First-principles data

Formula; Space group; Case; Method; Remark; Result
Bi4S3O3; Cc; -; BLYP+D3(BJ); doubtful: it includes the strain energy of another functional's geometry; ΔE_mix vs. P31c Bi2O3 and P31c Bi2S3 118.2 meV per atom
GaLa2NY; P4/mmm; neutral Ga antisite on the La site (Ga_La), simulation box of 30 atoms; r2SCAN; doubtful: the cell's symmetry or starting geometry may have kept it from a lower structure; "avg. 1NN radial relaxation around the defect (+ outward, − inward) 0.081 Å; largest displacement magnitude among host-lattice atoms 0.290 Å"
η-Fe5Si3; -; Pd substituting for Si (Pd_Si), 16.7% Pd doping; PBEsol+DMFT; -; "largest lasting magnetic moment of any d shell in the paramagnetic regime 1.935 μB; largest unscreened (instantaneous) d-shell local moment 2.385 μB"
BaMn2PAs; I4mm; -; optB88-vdW; -; magnetization M 0.6 Bohr magnetons per atom